First-principles data

compound; symmetry; theory; result
Rh₂AsTe; #99; r2SCAN+rVV10; "layer exfoliation energy 31.2 meV Å⁻²; exfoliation energy E_exf 123 meV atom⁻¹; density of states D(E_F) of the free-standing layer 0.32 per eV per atom; vacuum level difference between the two sides of the monolayer 0.59 eV; monolayer thickness excluding van der Waals radii 2.99 angstrom"
BiPoCl; #156; r2SCAN+rVV10; "layer exfoliation energy 20.8 meV Å⁻²; exfoliation energy E_exf 112 meV atom⁻¹; vacuum level difference between the two sides of the monolayer 1.42 eV; monolayer thickness excluding van der Waals radii 3.42 angstrom; monolayer strain on release from the crystal 0.0 %"
CaRe3(OH)3S4·3H2O; P-3; r2SCAN+rVV10; "layer exfoliation energy 54.0 meV Å⁻²; exfoliation energy E_exf 70 meV atom⁻¹; E_exf (unrelaxed layer) 114.0 meV Å⁻²"
Nb₃VS₈; #166; r2SCAN+rVV10; "layer exfoliation energy 21.3 meV Å⁻²; exfoliation energy E_exf 70 meV atom⁻¹; E_exf (lower-energy stacking) 23.8 meV Å⁻²; density of states D(E_F) of the free-standing layer 0.38 per eV per atom; monolayer work function 5.67 eV"
Y₂CdCl₈; #12; r2SCAN+rVV10; "layer exfoliation energy 12.1 meV Å⁻²; exfoliation energy E_exf 50 meV atom⁻¹; monolayer ionization energy 7.88 eV; electron affinity (EA) of a single layer 3.61 eV"
CaInI₄; #12; r2SCAN+rVV10; "layer exfoliation energy 11.8 meV Å⁻²; exfoliation energy E_exf 66 meV atom⁻¹; E_exf (lower-energy stacking) 12.3 meV Å⁻²; density of states D(E_F) of the free-standing layer 0.67 per eV per atom; monolayer work function 5.02 eV"
antimony trifluoride; #129; r2SCAN+rVV10; "layer exfoliation energy 8.2 meV Å⁻²; exfoliation energy E_exf 37 meV atom⁻¹; E_exf (lower-energy stacking) 16.5 meV Å⁻²; monolayer ionization energy 7.05 eV"
CuZn(OH)₃Cl; #11; r2SCAN+rVV10; "layer exfoliation energy 36.7 meV Å⁻²; exfoliation energy E_exf 71 meV atom⁻¹; monolayer ionization energy 5.48 eV; electron affinity (EA) of a single layer 3.95 eV"
LuHI₂; #194; r2SCAN+rVV10; "layer exfoliation energy 15.5 meV Å⁻²; exfoliation energy E_exf 51 meV atom⁻¹; E_exf (lower-energy stacking) 15.8 meV Å⁻²"
PbBi₂Se₄; #166; r2SCAN+rVV10; "layer exfoliation energy 18.6 meV Å⁻²; exfoliation energy E_exf 40 meV atom⁻¹; monolayer ionization energy 6.16 eV"
RbWOBr₄; #12; r2SCAN+U+rVV10; "layer exfoliation energy 13.6 meV Å⁻²; exfoliation energy E_exf 59 meV atom⁻¹; monolayer ionization energy 7.08 eV"
Y₂P; #166; r2SCAN+rVV10; "layer exfoliation energy 119.9 meV Å⁻²; exfoliation energy E_exf 530 meV atom⁻¹; density of states D(E_F) of the free-standing layer 0.96 per eV per atom; monolayer work function 3.55 eV; single-layer total magnetization 2.11 μB per formula unit"
Ca₂NiGe; #160; r2SCAN+rVV10; "layer exfoliation energy 48.4 meV Å⁻²; exfoliation energy E_exf 174 meV atom⁻¹; density of states D(E_F) of the free-standing layer 0.49 per eV per atom; monolayer work function 2.85 eV; monolayer thickness excluding van der Waals radii 3.51 angstrom"
BaZn; P63/mmc; r2SCAN+rVV10; "layer exfoliation energy 27.2 meV Å⁻²; exfoliation energy E_exf 127 meV atom⁻¹; density of states D(E_F) of the free-standing layer 0.46 per eV per atom; monolayer work function 2.40 eV; monolayer thickness excluding van der Waals radii 4.07 angstrom"
RhSbS₄; #12; r2SCAN+rVV10; "layer exfoliation energy 18.9 meV Å⁻²; exfoliation energy E_exf 69 meV atom⁻¹; monolayer ionization energy 6.47 eV"
CoMn2O6; C2/m; r2SCAN+U+rVV10; "layer exfoliation energy 21.8 meV Å⁻²; exfoliation energy E_exf 51 meV atom⁻¹; monolayer ionization energy 8.84 eV; electron affinity (EA) of a single layer 6.83 eV"